orthorhombic Ru2RhAl3 (No. 65) was studied in HISS, where its density of states within about 0.2 eV of the Fermi level equals 0.235 states/eV per atom.

Within DFT (PBEsol), rhombohedral SnSb3 (No. 166) is found to have a density of states within about 0.2 eV of the Fermi level of 0.357 states/eV per atom.

tetragonal ordered Ta1.5Nb0.5W (No. 123) was studied in DFT (PBEsol), where its density of states within about 0.2 eV of the Fermi level equals 0.945 states/eV per atom.

Within OFR2, tetragonal CaSc2Pt3 (No. 123) is found to have a density of states within about 0.2 eV of the Fermi level of 0.544 states/eV per atom.

Within BLYP, tetragonal InGaSbP (No. 129) (remark: doubtful) is found to have a density of states within about 0.2 eV of the Fermi level of 0.360 states/eV per atom.

Within r2SCAN+SOC, HfTa2Nb2 (C2/m) is found to have a density of states within about 0.2 eV of the Fermi level of 1.331 states/eV per atom.

Within HISS+SOC, trigonal W4CuAl3 (No. 156) is found to have a density of states within about 0.2 eV of the Fermi level of 0.345 states/eV per atom.

monoclinic VZn (No. 11) was studied in DFT-LDA, where its density of states within about 0.2 eV of the Fermi level equals 0.914 states/eV per atom.